MgZrZn2 (Fm-3m) by r²SCAN+D3(BJ) → atomic volume 17 Å3/atom
V$_3$Mn$_2$ReCo$_3$Pt$_3$ (P$\bar{1}$, triclinic) by PBEsol (remark: doubtful) → enthalpy of formation -0.3 eV/atom
Nb3Ag (Fm-3m) by WC → calculated E$_g$ 0.0 eV [experimental value: Nb3Ag (phase not stated): band gap 0 eV (a metal, no gap)]
Sr$_3$SiO$_5$ (tristrontium silicate) (I4/mcm, tetragonal), substitutional lead on the strontium site (10-fold site), on 1 of 12 sublattice sites by PBEsol → substitution energy 4.1 eV
SnSb$_3$ (Pmm2, orthorhombic), substitutional arsenic on the antimony site (next to 2 Sb and 4 Sn), on 1 of 24 sublattice sites by SCAN+rVV10 (remark: doubtful: it includes the strain energy of another functional's geometry) → substitution energy 0.5 eV
Ta$_2$Te$_2$Se (C2/m, monoclinic), 2D sheet, 2 ML by rVV10 → work function φ 4.9 eV
La$_2$Ru$_2$GeSi (P4mm, tetragonal) by AM05 → near-Fermi-level density of states (DOS, window half-width ≈ 0.4 eV) 0.697 states/eV per atom
HfBi$_3$ (Cmcm, orthorhombic) by HSE06 → enthalpy of formation -0.1 eV/atom
YFe$_6$Si$_6$ (10$\bar{1}$1) surface (P6/mmm, hexagonal), 3.7 Å thick film by r²SCAN+rVV10 → net magnetization 1.2 μB per atom
Zn$_4$STe$_2$Se (Pm, monoclinic) by Stillinger-Weber (force field) → Hill shear modulus 32.36 GPa, polycrystalline Young's modulus (Hill) 85.60 GPa, maximum phonon frequency at Γ (simulation cell) 413.2 cm^-1, mixing enthalpy with respect to R3m Zn$_4$STe$_3$ and R3m Zn$_4$SSe$_3$ 9.219 meV atom⁻¹, ν$_H$ 0.323, longitudinal sound velocity v$_l$ (polycrystalline) 4.856 km s⁻¹
MoMnInC (P-3m1), Fe substituting for Mn, 1 in 8 by HSE06 → near-Fermi-level density of states (DOS, window half-width ≈ 0.4 eV) 0.306 states/eV per atom, spin polarization near the Fermi level 9.87 %, net magnetic moment of the simulation cell (spin only) 25.88 Bohr magnetons, maximum site-projected spin moment 3.571 Bohr magnetons
CaV$_2$O$_6$ (calcium metavanadate) (C2/m, monoclinic), substitutional chromium on the vanadium site, doped with 8.33% chromium by HISS (remark: doubtful) → calculated widest gap in the density of states around E$_F$ 4.211 eV
Ag$_2$SiS$_3$ (100) surface (Cmc2$_1$, orthorhombic), 5.7 Å thick film by LAK → electron affinity 3.3 eV
Pr$_2$O$_2$Te (praseodymium oxytelluride) (I4/mmm, tetragonal), (101) surface, 3.8 Å thick film by r2SCAN → ionisation energy 3.3 eV
In$_3$Ga$_5$P$_2$As$_6$ (P1, triclinic), neutral copper interstitial, 32-site supercell, all Δμ = 0 relative to the elemental phases by HSE06 (remark: doubtful: it includes the strain energy of another functional's geometry) → ΔE$_f$ 1.9 eV
1T-tantalum carbosulfide, 2D sheet, 3 ML by HSE06+D3(BJ) → calculated E$_g$ 0.0 eV
HgZnO$_2$ (110) surface (I$\bar{4}$2d, tetragonal), 8.8 Å thick film by r2SCAN → electron affinity 4.8 eV
RhCo$_4$Pt$_3$ (010) surface (C2/m, monoclinic), 5.3 Å thick film by WC → net magnetization 1.2 μB per atom
SrCaRu2Ge2 (P4mm) by PBEsol → near-Fermi-level density of states (DOS, window half-width ≈ 0.4 eV) 0.462 states/eV per atom
Hf$_3$FeRh$_2$ (110) surface (P4/mmm, tetragonal), 8.8 Å thick film by HSE06 (remark: doubtful) → work function φ 4.1 eV
Zr$_4$TaS$_{10}$ (C2/m, monoclinic) by r²SCAN+D3(BJ) → near-Fermi-level density of states (DOS, window half-width ≈ 0.4 eV) 0.270 states/eV per atom
MoPt$_2$Ge$_3$ (Pmc2$_1$, orthorhombic) by PBEsol → near-Fermi-level density of states (DOS, window half-width ≈ 0.4 eV) 0.255 states/eV per atom
NaPSe3 (P-1) by HSE06 → calculated E$_g$ 2.2 eV
SnSi$_2$Ge$_3$ (010) surface (Cmc2$_1$, orthorhombic), H-terminated 10.5 Å slab by PBEsol → surface energy referenced to the bulk and molecular H$_2$ 0.213 J/m²
TaSn$_2$PtSe$_8$ (P3m1, trigonal), substitutional sulfur on the selenium site (site 5 of 8), on 1 of 32 sublattice sites by rVV10 → near-Fermi-level density of states (DOS, window half-width ≈ 0.4 eV) 0.280 states/eV per atom
Sr$_3$Ga$_3$Ge$_2$TaO$_{14}$ (P321, trigonal), neutral germanium vacancy, 46-atom host supercell by r2SCAN → net magnetic moment of the simulation cell (spin only) 2 Bohr magnetons, maximum site-projected spin moment 0.983 Bohr magnetons
Ni2Pt2TiSi3 (P2) by PET-OMat-S (machine-learned potential) → maximum phonon frequency at Γ (simulation cell) 358.3 cm^-1
ErCoSi2 (Cmcm), (001) surface, 3.9 Å film by PBEsol → work function φ 4.0 eV
Pd$_4$NiPt$_4$ (I4/mmm, tetragonal) by LDA (remark: doubtful: it includes the strain energy of another functional's geometry) → mixing enthalpy with respect to I4/mmm Pd$_4$Ni$_5$ and I4/mmm Pd$_4$Pt$_5$ -5.360 meV atom⁻¹
In$_4$AlP$_2$As$_3$ (Imm2, orthorhombic) by r2SCAN → a 4.192 angstrom, b lattice parameter 4.203 angstrom, lattice parameter c 29.70 angstrom
Ru$_2$RhAl$_3$ (110) surface (P4/mmm, tetragonal), 6.3 Å thick film by r2SCAN → calculated E$_g$ 0.0 eV
Cu8P (I4/mmm), neutral Cu vacancy (next to 11 Cu and 1 P), 27-atom cell by LDA → near-Fermi-level density of states (DOS, window half-width ≈ 0.4 eV) 0.331 states/eV per atom